V3MnAu4O12 [Cm]
functional: r²SCAN
largest atomic spin magnetic moment: 4.040 Bohr magnetons

LaLuTaNbO8 [P2], -2% biaxial strain in the (010) plane
functional: r²SCAN
maximum distance from Nb to its first-shell neighbors: 1.952 angstrom
relative change in the (010) interplanar spacing: 2.131 %

Sb4SeTe5 [Cm], under 3 GPa
functional: rev-vdW-DF2
volume per atom: 29 A^3/atom

Y2NClI2 [P-4m2]
functional: SevenNet-l3i5 (machine-learned potential)
remark: without LO-TO splitting
highest optical phonon frequency at Γ: 292 cm-1